First-principles data

non-crystalline InGaZnO4, O atom (bonded to 2 In, 1 Ga and 1 Zn; 3.89 Å from the defect) at interstitial H (charge -1; as H on metal; nearest metals Ga at 1.5 Å, Zn at 2.3 Å, Ga at 2.5 Å, Ga at 2.9 Å and Zn at 3.0 Å)
functional: r2SCAN
remark: such values missed their lab check; a learned potential made the glass; the structure isn't a minimum in HSE06; usually not the lowest form at this charge
quadrupole coupling C_Q of ¹⁷O: 1.82 MHz
field-gradient asymmetry η: 0.89

amorphous In-Ga-Zn oxide (In:Ga:Zn = 10:1:1), O atom (bonded to 3 In and 1 Zn; 3.43 Å from the defect) at interstitial H (charge -1; as H on metal; nearest metals In at 1.9 Å, In at 1.9 Å, In at 2.4 Å, Zn at 2.7 Å and In at 3.0 Å)
functional: LAK on r²SCAN geometries
remark: such values missed their lab check; a learned potential made the glass; usually not the lowest form at this charge
quadrupole coupling C_Q of ¹⁷O: 1.13 MHz

amorphous In-Ga-Zn oxide (In:Ga:Zn = 4:2:3), O atom (bonded to 3 In at 2.05 to 2.12 Å), defect-free, quenched sample 6
functional: HSE06 on r²SCAN geometries
remark: such values missed their lab check; a learned potential made the glass
quadrupole coupling C_Q of ¹⁷O: 6.50 MHz

amorphous In-Ga-Zn-O (In:Ga:Zn = 2:1:2), O atom (neighbours Zn at 1.98 Å (which has 4 O), Zn at 2.03 Å (5 O), In at 2.15 Å (6 O), In at 2.23 Å (5 O); 2.99 Å from the defect) at interstitial H (charge -1; as H on metal; nearest metals Zn at 1.8 Å, In at 1.8 Å, Zn at 3.0 Å, Ga at 3.0 Å and In at 3.0 Å)
functional: r2SCAN
remark: such values missed their lab check; a learned potential made the glass; usually not the lowest form at this charge; includes a lasting rearrangement of the glass
quadrupole coupling C_Q of ¹⁷O: 2.04 MHz
field-gradient asymmetry η: 0.70

amorphous In-Ga-Zn-O (In:Ga:Zn = 1:1:4), O atom (bonded to 1 In and 2 Zn; 3.59 Å from the defect) at interstitial H (charge +1; as a hydroxyl; nearest metals Ga at 2.4 Å, Zn at 2.6 Å, In at 2.6 Å, Ga at 3.1 Å and Ga at 3.5 Å)
functional: LAK on r²SCAN geometries
remark: such values missed their lab check; a learned potential made the glass
quadrupole coupling C_Q of ¹⁷O: 4.10 MHz

amorphous In-Ga-Zn-O (In:Ga:Zn = 1:3:6), O atom (bonded to 1 Ga and 3 Zn at 1.90 to 2.27 Å), defect-free, quenched sample 1
functional: r²SCAN with semicore states
remark: such values missed their lab check; a learned potential made the glass
quadrupole coupling C_Q of ¹⁷O: 2.37 MHz